r2SCAN+rVV10 gives tetragonal Hf6Al3Ge4Si3Te2 (I-4m2) a calculated density of 8.91 g cm⁻³, an energy above the lowest-energy combination of other phases of 78 meV per atom, a cohesive energy of the solid of 5.42 eV/atom and a density of states at the Fermi energy of 0.29 per eV per atom.

r2SCAN+rVV10 gives monoclinic Na3ScIr2Te6 (C2/m) a calculated density of 6.70 g cm⁻³, an energy above the lowest-energy combination of other phases of 100 meV per atom and a cohesive energy of the solid of 3.90 eV/atom.

r2SCAN+rVV10 predicts that orthorhombic Rb2Na3InO4 (Pnnm) has a calculated density of 4.05 g cm⁻³, an energy above the lowest-energy combination of other phases of -24 meV per atom and a cohesive energy of the solid of 3.48 eV/atom.

DFT (r2SCAN) predicts that Y2Bi12PtRuO24 (R-3) has a calculated density of 8.42 g cm⁻³, an energy above the lowest-energy combination of other phases of 84 meV per atom and a cohesive energy of the solid of 4.39 eV/atom.

DFT (r2SCAN) gives orthorhombic NiIr2 (Immm) a calculated density of 18.81 g cm⁻³, an energy above the lowest-energy combination of other phases of 7 meV per atom, a cohesive energy of the solid of 6.31 eV/atom and a density of states at the Fermi energy of 1.02 per eV per atom.

DFT (r2SCAN) predicts that tetragonal Li4Mg5Zn16Se21Cl4 (I-4m2) has a calculated density of 4.27 g cm⁻³, an energy above the lowest-energy combination of other phases of 55 meV per atom and a cohesive energy of the solid of 3.05 eV/atom.

r2SCAN+U gives triclinic Cu3Al4O8 (P-1) a calculated density of 4.83 g cm⁻³.

DFT (r2SCAN) gives cubic AcTcGe3 (Pm-3n) a calculated density of 8.70 g cm⁻³ and an energy above the lowest-energy combination of other phases of 99 meV per atom.

r2SCAN+rVV10 gives InGa3Sb3As (Pmn21) a calculated density of 5.61 g cm⁻³ and a cohesive energy of the solid of 3.13 eV/atom.

DFT (r2SCAN) gives pyrostilpnite (Ag3SbS3) a calculated density of 5.78 g cm⁻³, an energy above the lowest-energy combination of other phases of -13 meV per atom and a cohesive energy of the solid of 3.08 eV/atom. As measured, it has a density of 5.98 g/cm³ (pyrostilpnite, calculated from unit cell, X-ray).

DFT (r2SCAN) gives rhombohedral InGe3Te4 (R-3m) a calculated density of 6.38 g cm⁻³, a cohesive energy of the solid of 2.98 eV/atom and a density of states at the Fermi energy of 0.235 per eV per atom.

DFT (r2SCAN) predicts that rhombohedral Cu7GaAl6O14 (R-3) has a calculated density of 5.32 g cm⁻³, an energy above the lowest-energy combination of other phases of 4 meV per atom and a cohesive energy of the solid of 5.44 eV/atom.